Simulation summary

Calculations on an O atom (bonded to H and C, and to Pt of the surface) of intact adsorbed MeOH on clean Pt(111) surface (θ = 0.94 nm⁻²) with r2SCAN ΔSCF on r2SCAN+rVV10 geometries (remark: not checked against measurements) yield a core-level O 1s binding-energy shift (relative to O bonded to H and C in gaseous MeOH, after adding the adsorbate-free surface's work function) of -0.80 eV, an initial-state part of the O 1s shift (relative to O bonded to H and C in gaseous MeOH, after adding the adsorbate-free surface's work function) of 2.73 eV and a final-state (screening) part of the O 1s shift (relative to O bonded to H and C in gaseous MeOH, after adding the adsorbate-free surface's work function) of -3.53 eV.